Calculated properties

Q: What does HSE06 give for Zr<sub>5</sub>CuSb<sub>3</sub> (space group P6<sub>3</sub>/mcm, no. 193) (r²SCAN geometry)?
A: The a-axis ρ₀λ figure of merit in the constant-mean-free-path approximation is 41.0 ×10⁻¹⁶ Ω m², the c-axis ρ₀λ figure of merit in the constant-mean-free-path approximation is 12.9 ×10⁻¹⁶ Ω m² and the ρλ (constant λ, from direction-averaged σ) is 23.7 ×10⁻¹⁶ Ω m².

Q: What does transition-state theory on rev-vdW-DF2//r²SCAN+rVV10 (no better than guessing on published processes) give for the initial uptake of tricarbonyl(2,3-dimethylbutadiene)ruthenium after the inhibitor acetic acid (100 Pa; a layer with a one-molecule gap in each cell wherever it stays) on pristine Ru(0001) compared to a-SiO<sub>2</sub> with a surface OH density of 4.1 per nm² (precursor supplied at 10 Pa) (remark: this method missed its lab check on sticking probabilities; first steps on ideal surfaces, not a film's selectivity; one patch of a glass that a learned potential made; the limits are for a further step that takes 1 s or no time; the slab has a lower form; this approach missed its lab check on selectivity; uptake on Ru(0001) is rough; uptake on SiO2 may be too high)?
A: The lower bound on the orders of magnitude by which uptake is faster on Ru(0001) than on SiO<sub>2</sub> at 150 °C is -14.5 and the upper limit of log10 of the uptake rate on Ru(0001) over that on SiO<sub>2</sub> at 150 °C is -12.7.

Q: What does r²SCAN+rVV10 give for the reaction Si-CH3 + H2 → Si-H + CH4 of one molecule with one Si-CH3 bond in p-OSG (SiCOH) with 2 CH3 per 3 Si (cell composition Si<sub>27</sub>C<sub>18</sub>O<sub>45</sub>H<sub>54</sub>) (for one representative 1.84 Å Si–C bond, attacked Si coordinated by 3 O and 1 C, leaving C by 3 H and 1 Si, at 111°, 111° and 111° to the breaking bond) (remark: the glass is a bond-switching model)?
A: The zero-point contribution to the precursor-state energy (referenced to the gas-phase molecule and pristine glass) is 0.05 eV and the change in zero-point energy on reaction, from the free gas and the empty glass to the reacted glass and the free by-product is 0.19 eV.

Q: What does ωB97M-V//ωB97X-D3(BJ) give for the gas-phase reaction e + PdBr → Br⁺ + Pd + 2e (remark: not checked against measurements; includes a large, rough spin-orbit shift)?
A: The 0 K thermochemical threshold energy is 13.98 eV.

Task: estimate the PBEsol result for a 2-atom W cluster on Ir(111) (lowest form found, unreacted with the surface) (remark: the same calculation in r2SCAN+rVV10 missed its lab check).
Answer: island binding energy per atom with respect to well-separated adatoms (> 0 if bound) -0.13 eV, energy to remove one atom from the cluster as an isolated adatom -0.26 eV, ΔE per atom relative to bulk metal 1.86 eV and binding energy per atom relative to free atoms (positive = bound) 7.29 eV

Task: estimate the HSE06 + transition-state theory with a kT/h prefactor result for oxygen atom at a regular site near the amorphous Al<sub>2</sub>O<sub>3</sub>/amorphous InGa<sub>3</sub>Zn<sub>2</sub>O<sub>8</sub> interface (3.0 Å into the amorphous Al2O3 from interface 1, total charge +1, reaction: O-H → H on another O, sought towards the channel's middle) (remark: one path at one site in one model; not checked against measurements).
Answer: log10 of the forward rate constant (s⁻¹) from the ZPE-corrected barrier at 125 °C 6.4, log10 of the forward rate constant (s⁻¹) from the ZPE-corrected barrier at 400 °C 9.3, log10 of the ZPE-corrected reverse rate constant in s⁻¹ at 125 °C 10.5 and log10 of the ZPE-corrected reverse rate constant in s⁻¹ at 400 °C 11.7

Q: What does transition-state theory on optB88-vdW//r²SCAN+rVV10 give for the reaction N-H* + MoCl5 → N-MoCl4* + HCl at a full inhibitor layer of dichlorodimethylsilane (bound by SiMe2Cl2 + H* → SiC2H6Cl* + HCl; 2.6 per nm²) on amorphous Si<sub>3</sub>N<sub>4</sub> with surface densities of 4.3 NH<sub>2</sub> and 4.3 NH per nm² (surface cell area 1.16 nm², p = 10 Pa) (remark: not checked against measurements; from a constrained structure, not a true saddle; its edge-sharing tetrahedra may be unusually reactive; one patch of a glass that a learned potential made; the slab has a lower form; with estimated vibrations)?
A: The base-10 logarithm of the reactive sticking coefficient, 400 °C is -8.7.

Q: What does scalar-relativistic CCSD(T) give for an isolated pair of neutral Cl and Xe atoms (lowest electronic state found, head-on collision, by centre-of-mass energy) (remark: not checked against measurements)?
A: The internuclear separation at closest approach for E = 1 eV is 2.358 Å, the internuclear separation at closest approach for E = 3 eV is 2.099 Å, the internuclear separation at closest approach for E = 10 eV is 1.781 Å, the internuclear separation at closest approach for E = 30 eV is 1.475 Å, the internuclear separation at closest approach for E = 100 eV is 1.157 Å and the internuclear separation at closest approach for E = 300 eV is 0.859 Å.